Simulation summary

crystal, space group, case, theory, remark, result
interfacial Al in the Ru(0001)/Ti(0001) coincidence cell, -, "area per solute 1.01 nm², surface cell ratio 16:13, relative rotation 13.9°, residual Ti strain 2.2% / 2.2%", r2SCAN meta-GGA, "this method missed its lab check; an idealized interface, with no sites tried inside the Ti; the conductor would break within itself first", "Rice-Wang change in cleavage work per impurity atom (negative when embrittling), impurity left on the Ru side of the cleaved interface -0.73 eV; segregation-induced change in ideal work of fracture per unit area, solute ending up on the Ru fracture surface -0.12 J m⁻²"
α-cristobalite SiO2(101) slab bearing 4.9 single silanols (≡Si-OH) per square nanometer of surface, -, "band of the bend of OH bonded to Si (mixed with the Si-O stretch of OH bonded to Si; 2 modes per cell) at the reacting site before the step O-HfBr3* + NH3 → O-HfBr2(NH2)* + HBr (earlier: HfBr4 binds at O-H and loses Br as HBr), 1.6 nm² supercell", r²SCAN+rVV10, such values missed their lab check in r2SCAN+rVV10, lowest harmonic frequency in the band 879 cm-1; max. harmonic freq. in the band 896 cm-1; band position in the harmonic approximation with the electric vector perpendicular to the surface 886 cm-1; ω_harm (E ∥ surface) 895 cm-1
gaseous GaMe(OH), -, name: hydroxo(methyl)gallium, binary-encounter-Bethe (BEB) theory on G0W0 levels//ωB97X-D3(BJ), not checked against measurements, electron energy E_max at peak ionization cross section 78 eV
iridium silicide (IrSi), Pnma, Cl hopping between interstitial positions, r2SCAN meta-GGA, "not checked against measurements; the small cell strains the interstitial, raising its energy; the small cell strains the saddle, raising its energy", [010] migration barrier ΔE_mig without zero-point vibrational energy (ZPVE) 1.13 eV; zero-point-corrected activation energy for migration in the [010] direction 1.10 eV
uncovered (111) face of iridium, -, "band of the rock of CH3 bonded to Si (mixed with the antisymmetric Si-C stretch of CH3 bonded to Si; the 2nd highest in wavenumber of 3 such; 2 modes per cell) at the reacting site after the step SiMe3* → SiMe2* + Me* (earlier: SiMe3(NMe2) dissociates at its bond to NMe2), 1.0 nm² supercell", r²SCAN+rVV10, such values missed their lab check in r2SCAN+rVV10; the product may have lower forms, mean harmonic wavenumber weighted by IR intensity 738 cm-1; harmonic vibrational frequency upon H-to-D isotopic substitution 609 cm-1
amorphous Ga-Zn-O with Ga:Zn = 1:5, -, "Zn atom (bonded to 4 O at 1.92 to 2.02 Å) (the lower in coupling of 2 such), undefected host, quenched structure no. 5", LAK on r²SCAN geometries, such values missed their lab check; a learned potential made the glass, ⁶⁷Zn NQCC (C_Q) -20.4 MHz
"rearranged form of fluorinated hexagonal La2O3(0001), with F, after replacing 3.3 O per nm² by 2 F each", -, "reaction O(surface) + 2 HF(g) → 2 F(surface) + H2O(g), 1.20 nm² cell", HSE06//r²SCAN+rVV10, "not checked against measurements; a rebuilt layer, which a real surface needn't reach; the slab may be too thin", "mean ΔE_rxn from zero up to this coverage -2.12 eV; incremental reaction energy, averaged from 2.5 per nm² up to this coverage -2.39 eV"
SiH3CH3* → SiH2CH3* + H* on Si-precovered Co/Si-terminated CoSi(100) (13.7 Si/nm²), -, 1.17 nm² surface supercell, RPBE//rev-vdW-DF2, "the reactant is unbound in this method, so this means little", "forward barrier E_a,fwd, referenced to the adsorbed reactant 0.75 eV"
amorphous SiBCN containing 8 atomic percent hydrogen (modeled as Si28B24N54C8H10), -, "reaction B-N + CH3OH → B-OCH3 + H-N of one molecule with one B-N bond, at a 1.43 Å bond chosen as representative, where the B under attack is bound to 2 N and 1 C and the departing N to 2 B and 1 Si, that N having back bonds at 107° and 120° to the bond", rev-vdW-DF2 on r²SCAN+rVV10 geometries, the same calculation in r2SCAN+rVV10 missed its lab check on reaction energies; the glass is a bond-switching model; other bonds change too; this glass's gap and easiest reactions may be those of defects; the attacked bond doesn't fully break, "ΔE_rxn (vs. free molecule + empty glass, negative = favourable) -0.36 eV"
amorphous In-Ga oxide (In:Ga = 1:2), -, "Ga atom (neighbours O at 1.87, 1.94, 1.99, 2.02 and 2.07 Å; nearest metal Ga at 2.86 Å; 1.95 Å from the defect) at an O vacancy with one H 2.5 Å away (charge 0; as H on metal; the missing O was bonded to 1 In and 3 Ga; the metals nearest to the vacant site are Ga at 1.8 Å, Ga at 2.0 Å, Ga at 2.3 Å, In at 2.6 Å and Ga at 3.2 Å)", HSE06 on r²SCAN geometries, not checked against measurements; a learned potential made the glass; this method's Ga and In couplings were 30 to 70% too small in two measured radicals; the isotropic part lacks core polarization; this form is never the stable one in HSE06, ⁶⁹Ga isotropic hyperfine coupling constant 207 MHz; ⁶⁹Ga principal hyperfine coupling (smallest in magnitude) 192 MHz; ⁶⁹Ga hyperfine principal value (intermediate in magnitude) 192 MHz; principal ⁶⁹Ga HFCC (largest in magnitude) 237 MHz
uncovered (110) face of tungsten, -, "N atom (in NH2; bonded to 2 H, and to 2 W of the surface) of the adsorbed product of the step NH3 → NH2* + H* (NH3 dissociates at a bond to H), adsorption density 0.88 nm⁻²", PBEsol ΔSCF on r²SCAN+rVV10 geometries, "its lab check passed, but had no case like this; the product may have lower forms", "N 1s binding energy (referenced to the Fermi level, calibrated to one measured line) 398.34 eV"
"Ge(OGeH3)(GeH3)2-GeH3 + HF2⁻ in water, Ge-Ge bond cleavage (cluster model of native-oxide-capped germanium)", -, "microsolvated by 3 extra waters, 1 mol/L etchant, associative route, not the most favorable path found", ωB97M-V/SMD//B3LYP-D4, "this method missed its lab check; rough, as a constrained structure stands in for a saddle; ωB97M-V's barriers for Ge and SiGe are far above those from measured etch rates", activation free energy at 25 °C (largest rise from the reactants or any earlier minimum) 123.5 kJ/mol
dysprosium oxide (Dy2O3), Ia-3, "Ag interstitial, chemical potentials referenced to the elemental phases", rev-vdW-DF2 with HSE06 band edges, a lower state may be missing; the guest's 4f shell is frozen; not checked against measurements, defect formation energy E^f for a mid-gap Fermi level 3.14 eV; q minimizing the formation energy E_f(q) at E_F = E_g/2 above the VBM 1 e
gas-phase dissociative ionization e⁻ + Nb(O)Et3 → NbEt3⁺ + O + 2 e⁻, -, -, ωB97M-V//ωB97X-D3(BJ), not checked against measurements, minimum energy thermochemically required for the reaction at 0 K 13.19 eV
polar orthorhombic (Pca21) HfO2 with Sc on 6.25% of the cation sites and compensating vacancies on 1.56% of the O sites, -, "epitaxial constraint: polar phase (111), biaxial strain +3%, orientation of lowest energy for this phase, 1 SQS, Hf30Sc2O63", r²SCAN+rVV10, -, mean Bader charge on Sc atoms 2.12 e; mean Bader charge on Hf atoms 2.73 e; mean Bader charge on O atoms -1.37 e
reconstruction of clean monoclinic HfO2(001) in which S was then put in place of O at 2.8 per nm², -, "recoil ejection of Hf from the surface, Hf kicked along the outward surface normal with 16.98 eV, bonded by 4 Hf-O and 2 Hf-S bonds, 1.16 Å beneath the topmost atom, 1.06 nm² supercell, T = 0 K, single trajectory", r²SCAN molecular dynamics, -, potential energy change at 13.77 fs 2.03 eV; potential energy change at 25.47 fs 3.88 eV; potential energy change at 40.96 fs 5.56 eV; potential energy change at 58 fs 7.15 eV; potential energy change at 72.98 fs 8.03 eV; potential energy change at 93.98 fs 10.35 eV
Mn substituting for Si at the Σ9 (221)[1-10] symmetric tilt grain boundary in fluorite CoSi2, -, area per solute atom of 1.27 nm², DFT (PBEsol), not checked against measurements, "Rice-Wang change in work of separation per solute atom, solute at its most stable site on either fracture surface (negative if embrittling) 0.47 eV"
"Si(OSiH3)(OH)F-OSiH3 + NH4⁺/F⁻ (aqueous Si–O cleavage, SiO2 cluster model)", -, "3 extra explicit H2O, [preassociated etchant] = 1 M, associative mechanism", ωB97M-V/C-PCM//B3LYP-D4, "this method missed its lab check; in ωB97M-V/SMD it lies below a neighboring minimum, so is no barrier from that side", "G_rel of the 1st TS (forming Si–F bond, 25 °C, zero at separated reactants) 25.8 kJ/mol; ΔG(TS2, 2 H transfers) vs. separated reactants at 25 °C 55.4 kJ/mol"
"bond-cleaving attack of HF, accompanied by HCl, on the Si–N bond of the Si3N4 cluster model Si(NH2)(OH)2-NHSiH3 in water", -, "3 extra explicit H2O, [preassociated etchant] = 1 M, associative mechanism", LC-ωPBE-D3(BJ)/SMD//B3LYP-D4, this method missed its lab check, "relative Gibbs energy of the pre-reactive complex (25 °C, separated reactants as zero) -30.7 kJ/mol; G(TS1) − G(separated reactants) for Si–F bond formation with H transfer at 25 °C -15.6 kJ/mol; ΔG of the first intermediate (adduct) vs. separated reactants at 25 °C -46.5 kJ/mol; free energy of intermediate 2 (an adduct) with respect to the isolated reactants at 25 °C -81.5 kJ/mol; free energy of the product complex with respect to the isolated reactants at 25 °C -107.5 kJ/mol"
rutile GeO2, -, "Os incorporated on the Ge sublattice, charge 0, S = 1, approximately D2h symmetry", PBEsol on HSE06 geometries, -, N↑ − N↓ summed over all Ge atoms 0.02 electrons; N↑ − N↓ summed over all O atoms 0.68 electrons; N↑ − N↓ summed over all Os atoms 1.30 electrons
substitutional chlorine impurity (Cl_O) in amorphous In-Ga-Zn-O of composition In:Ga:Zn = 2:1:1, -, "site: O, original neighbors: Ga 1.86 Å, Ga 1.88 Å, Zn 2.10 Å, In 2.14 Å", HISS, a learned potential made the glass; not checked against measurements; one site in one model, "Fermi level, counted upwards from the conduction band minimum, at which the ion takes two electrons and parts into a neutral O vacancy and a distant ion (charge +1) -0.17 eV"
amorphous InGaZnO_x (In/Ga/Zn molar ratio 1/3/2), -, "O atom (bonded to 1 In and 2 Ga; 2.64 Å from the defect) at interstitial H (charge -1; as H on metal; nearest metals Zn at 1.6 Å, Ga at 1.9 Å, Ga at 2.7 Å, Zn at 2.7 Å and Zn at 3.6 Å)", HSE06 on r²SCAN geometries, such values missed their lab check; a learned potential made the glass; usually not the lowest form at this charge, C_Q(¹⁷O) 3.97 MHz
hexagonal 4H-SiC(0001) with one OH per top-layer Si, -, "ordered monolayer of the aminosilane C6H17NSi (O-H* + R-SiMe2(NMe2) → O-SiMe2R* + HNMe2, R = ethyl), 3.05 molecules/nm², 1 per cell", rev-vdW-DF2, "this kind of calculation missed its lab check; on the hexagonally stacked one of this polytype's two terraces; such changes were mostly too negative; the uncoated slab has two close forms, which differ in work function", coating-induced work function change Δφ from the vacuum level shift under flat-band conditions -0.10 eV
reaction (Cp)* → CHCHCHCHCH* on Al-terminated Ni2Al3(10-11), -, -, optB88-vdW//rev-vdW-DF2, not checked against measurements, "reaction energy E_rxn, non-interacting separate adsorbates 0.13 eV"
isolated slab with 8 metal-atom layers built from bulk P21/c Hf0.5Zr0.5O2 in the (011) orientation, -, "alternating Hf and Zr planes, 1 × (2 N substituted for 3 O) per 38 Å² cell on each surface", r²SCAN+rVV10, not checked against measurements, cation layer 7–8 spacing change vs. bulk (layer 1 on the higher-E_vac side) -10.1 %
aluminum nitride (AlN), -, "Hf–Ti defect pair (Hf_Al–Ti_Al), charge +1, spin 1/2, about Cs symmetry, nucleus: N with 3 Al at 1.88 to 1.93 Å, 1 Ti at 2.04 Å and 1 Hf at 2.90 Å, 2.04 Å from the atom with the most spin", r²SCAN on HSE06 geometries, in a test radical the isotropic part was over 25% off the all-electron value, ¹⁴N isotropic hyperfine coupling constant -0.23 MHz; ¹⁴N anisotropic hyperfine constant b (A∥ = a + 2b) 1.92 MHz
planar-constrained hexagonal h-AlN with 12.5% of the cations replaced by B and 12.5% by Gd, -, "σ = 0, single SQS configuration, Al36B6Gd6N48", r2SCAN meta-GGA, not checked against measurements, energy referenced to the wurtzite polymorph 296.9 meV per formula unit
ordered AlSb0.125As0.875, F-43m, "C incorporated on the Sb sublattice, alloy with ordered site occupancies", DD-RSH-CAM + a hydrogenic model with r²SCAN's band mass, this method missed its lab check, acceptor ionization energy (0/-) 0.08 eV; E_CBM - E(0/-) 1.70 eV
"hydroxylated α-Al2O3(1-102), with 4.1 terminal OH and 4.1 bridging OH per nm²", -, "etch step *Al + *OH + HCl(g) + H2O(g) → *Al-Cl + H2O(g) + H2O(g) (HCl turning OH into H2O, with H2O as the proton's relay), 1.22 nm² cell", RPBE//r²SCAN+rVV10, not checked against measurements, coadsorption energy E_coads of both reactant molecules (negative = bound) -1.31 eV; reaction energy from separated reactants to separated products at the most favorable site found -0.28 eV
antiferrodistortive TiSrO3, -, "Tc incorporated on the Ti sublattice, charge +1, spin 1, about C1 symmetry, nucleus: Ti with 6 O at 1.89 to 2.01 Å, 3.91 Å from the atom with the most spin", PBEsol on HSE06 geometries, not checked against measurements; some of the distortion may be the host's own, C_Q(⁴⁷Ti) -4.54 MHz
shorted metal-ferroelectric-metal structure of Pca2_1 Hf0.5Zr0.5O2(001) with O-terminated IrO2(100) as top and bottom electrodes, -, "8 cation planes thick, ordered alloy, rutile IrO2 strained to fit the film, abrupt single-domain model, polarization counted from cubic fluorite, with 1/2 O removed and 1/2 F added for each outermost cation at its top interface, polarized toward the top interface, at the interface that the polarization points toward", r²SCAN+rVV10, not checked against measurements; an electrode reconstructed; the film became distorted at an interface; the film reconstructed here, "number of contacts from film Hf to electrode Ir, normalized by interface area 5.0 per nm²; shortest Hf(film)–Ir(electrode) distance 2.66 Å; mean separation of film Hf and electrode Ir atoms in contact across the interface 3.11 Å; number of contacts from film Zr to electrode Ir, normalized by interface area 7.6 per nm²; shortest Zr(film)–Ir(electrode) distance 2.73 Å; mean separation of film Zr and electrode Ir atoms in contact across the interface 3.26 Å"
dimerized silicon (100)-(2×1) with one Si–H bond per dimer atom, -, "reaction Si-H* + Ta(NMe2)5 → Si-NMe2* + TaH(NMe2)4 (ligand's swap with surface hydrogen), 1.18 nm² surface cell", transition-state theory on r²SCAN+rVV10, not checked against measurements, log10(k/s⁻¹) from the adsorbed state at 100 °C -5.6; log10(k/s⁻¹) from the adsorbed state at 200 °C -1.9; log10(k/s⁻¹) from the adsorbed state at 300 °C 0.5; log10(k/s⁻¹) from the adsorbed state at 400 °C 2.1